{"formula": "zinc-blende silicon carbide", "case": "point defect O_C, 3C polytype, charge +1, spin 1/2, about Td symmetry, nucleus: Si with 4 C at 1.88 to 1.92 Å, 2.99 Å from the atom with the most spin, mean of 12 alike", "xc": "r2SCAN on HSE06 geometries", "remark": "the cell is far too small for this state", "integrated spin magnetization in the atom's Voronoi volume [electrons]": 0.009}
{"formula": "diamond cubic Si", "sg": "Fd-3m", "case": "Se on Si's site next to a vacancy of Si, charge -1, spin 1/2, about Cs symmetry, nucleus: Si with 4 Si at 2.36 Å, 4.08 Å from the atom with the most spin, mean of 2 alike", "xc": "r2SCAN on HSE06 geometries", "remark": "sensitive to the k-mesh", "integrated spin magnetization in the atom's Voronoi volume [electrons]": 0.017}